First-principles data

cubic Cu2P (Fm-3m) / r²SCAN / bulk elastic modulus: 132 GPa
Ca3Sc4O9 (C2/m) / HSE / calculated band gap: 4.57 eV
Pt2Cu (C2/m), (30-1) surface / r2SCAN+rVV10 / workfunction: 5.50 eV
trigonal KSc2O2N (P-3m1) / r2SCAN+rVV10 / formation enthalpy: -2.81 eV/atom